Calculated properties

compound; symmetry; case; functional; result
Ge; Fd-3m; O on an interstitial site at the Shockley partial with a 90° angle between Burgers vector and dislocation line, Burgers vector 1/6⟨112⟩, line along ⟨110⟩, glide plane (111), core structure: glide set, with the single-period reconstruction, one defect per 16.1 Å of line; DFT (r2SCAN); "distance from O to its nearest atom (in the bulk, charge 0) 1.77 Å; Löwdin charge of O (in the bulk, charge 0) -0.75 e; relaxation volume (in the bulk, charge 0) 13.6 Å³"
C; Fd-3m; O on C's site at the perfect 60° dislocation, Burgers vector 1/2⟨110⟩, line along ⟨110⟩, glide plane (111), core structure: glide set, with a 5/7 ring and its core atoms paired along the line, one defect per 10.1 Å of line; DFT (r2SCAN); "distance from O to its nearest atom (at the core, charge 0) 1.37 Å; Löwdin charge of O (at the core, charge 0) -0.29 e; distance of its best site from the core's centre (charge 0) 1.3 Å; excess Voronoi volume of its best site in the clean core (charge 0) 7.3 %"